First-principles data

## W2FeB2 (space group P4/mbm), +1% uniaxial strain along [001]
TPSS results
net magnetic moment μ: 0.36 μB/atom

## Hf3FeIr2 (space group P4/mmm)
MS0 results
remark: doubtful: it includes the strain energy of another functional's geometry
formation energy: -0.75 eV per atom